- clean (110) surface of tungsten, surface W atom (bonded to 10 W, and to 2 C and Ru of the adsorbate; 0.1 Å below the adsorbate-free surface's top heavy atom) beside reacted tricarbonyl(1,3-cyclohexadiene)ruthenium (split into C8H8O2Ru (on W) and CO (on W)), 0.88 nm⁻² coverage: PBEsol ΔSCF on r²SCAN+rVV10 geometries (remark: its lab check passed, but had no case like this; other products may be lower) core-level W 4f7/2 binding energy (from the Fermi level, calibrated to one measured line) 31.18 eV, core-level W 4f7/2 binding-energy shift (relative to the substrate's own line) -0.22 eV